Simulation summary

HSE06 hybrid DFT run on orthorhombic NiPd2CoFe2Mn2 in Fmmm, orthorhombic finished: largest on-site spin moment = 4.051 μB
HLE17 run on rhombohedral Al3NiPt2 in R3m, rhombohedral finished: electronic DOS in a window of about ±0.4 eV centered on the Fermi energy = 0.449 states/eV per atom
rSCAN run on L12 Ir3Ti in Pm-3m, cubic, In-for-Ti substitution (In_Ti), 1 out of 8 (remark: doubtful: it includes the strain energy of another functional's geometry) finished: energy of substitution = 3.28 eV
r2SCAN+SOC run on Zr6RuSi2 in P-62m finished: ΔHf = -0.61 eV per atom
GGA-PBEsol run on Sr2Cu2CoO2Se2 in I4/mmm finished: electronic DOS in a window of about ±0.2 eV centered on the Fermi energy = 0.467 states/eV per atom, spin polarization P close to the Fermi level = -73.84 %, largest on-site spin moment = 1.850 μB
DFT-LDA run on orthorhombic BiSn3Au6(100) surface in Cmc21, orthorhombic, slab thickness = 9.3 Å (remark: doubtful: it includes the strain energy of another functional's geometry) finished: surface energy σ = 0.70 J m-2
HSE06 hybrid DFT run on tetragonal SnIn2Au4Sb(100) surface in I4/mmm, tetragonal, slab thickness = 8.4 Å (remark: doubtful) finished: vacuum work function = 4.34 eV
optPBE-vdW run on BaHf4S8 in R-3m, O substituting for S (site 2 of 2), 1 in 16 finished: electronic DOS in a window of about ±0.4 eV centered on the Fermi energy = 0.348 states/eV per atom
GGA-PBEsol run on ilmenite TiNiO3 in R-3, rhombohedral, Sc-for-Ni substitution (Sc_Ni), 1 out of 8 (remark: not the ground state) finished: total spin moment per cell = 13 μB, largest on-site spin moment = 1.463 μB
HSE06 hybrid DFT run on YbRu2Ge2 in I4/mmm, (100) surface, 6.3 Å film finished: computed band gap = 0.00 eV
GGA-PBEsol run on ZrSn3S4Se4 in Cm, Al substituting for Sn (next to 2 S and 4 Se), 1 in 6 finished: energy of substitution = -0.66 eV
r2SCAN meta-GGA run on Hf2Ti2Mn3Ir in Pmmm (remark: doubtful) finished: incompressibility = 151 GPa